Q: What does r2SCAN+SOC give for C3Ta2W [No. 11]?
A: The DOS near EF (about ±0.4 eV) is 0.372 states/eV per atom.

Task: estimate the r2SCAN+rVV10 result for a MgPb(100) slab [No. 51] (16.0 Å thick film) (remark: doubtful: the k-mesh, or the interpolation on it, may be too coarse).
Answer: DOS near EF (about ±0.2 eV) 0.362 states/eV per atom

Q: What does DFT-PBEsol give for a CSi(10-10) slab [No. 194] (12.4 Å thick film)?
A: The DOS near EF (about ±0.2 eV) is 0.365 states/eV per atom.

Task: estimate the PET-OMAD-S (machine-learned potential) result for the (100) surface of Na2CdSnTe4 [I-42m] (12.3 Å film).
Answer: γ_surf 0.16 J/m²

Q: What does DFT-PBE give for a neutral missing O atom (next to 1 Hf and 1 Zr) in Hf3O8Zr [No. 111] (48-atom supercell, elemental reference states)?
A: The formation energy E_f is 5.80 eV.

Task: estimate the DFT-PBEsol result for a Ge2NOP(010) slab [No. 9] (12.4 Å thick film).
Answer: CBM depth below vacuum 4.39 eV

Q: What does DFT (r2SCAN) give for Al2AsGa2In2Sb5 [No. 6]?
A: The V/N is 30.0 Å³ per atom.

Task: estimate the rev-vdW-DF2 result for CrSe4Ta [No. 31].
Answer: a-axis lattice constant 3.500 Å, cell length b 5.991 Å, lattice parameter c 12.45 Å, density 6.983 g/cm^3, avg. NN distance rNN 2.516 Å and mean spacing of neighbouring layers 6.223 Å

Q: What does DFT (r2SCAN) give for the (11-20) surface of LaCuO3 [R-3c] (5.5 Å film)?
A: The vacuum work function is 6.40 eV.

Task: estimate the rSCAN result for the (11-20) surface of CdSnAs2 [R-3m] (6.0 Å film) (remark: doubtful: it includes the strain energy of another functional's geometry).
Answer: γ_surf 0.64 J/m²

Task: estimate the PET-OMat-S+D3(BJ) (machine-learned potential) result for HgPbTe2 [No. 160].
Answer: c44 4.94 GPa and polycrystalline Poisson's ratio ν (Hill average) 0.337

Task: estimate the WC result for the (010) surface of TiNbMo2 [Imm2] (4.4 Å film) (remark: doubtful: it includes the strain energy of another functional's geometry).
Answer: γ_surf 2.60 J/m²

Q: What does r2SCAN+D3(BJ) give for monoclinic GeAs [C2/m]?
A: The V/N is 23.3 Å³ per atom.

Q: What does DFT-PBE give for a Cl4MnNa2(010) slab [No. 55] (18.1 Å thick film)?
A: The VBM depth below vacuum is 5.50 eV.

Task: estimate the DFT (r2SCAN) result for C2Hf2N3NbTi2 [No. 44].
Answer: ΔHf -1.50 eV per atom

Task: estimate the optB86b-vdW result for a neutral Mg vacancy (site 6 of 8) in MgS [P3m1] (64-atom cell, Mg-rich) (remark: doubtful: it includes the strain energy of another functional's geometry).
Answer: formation energy E_f 6.07 eV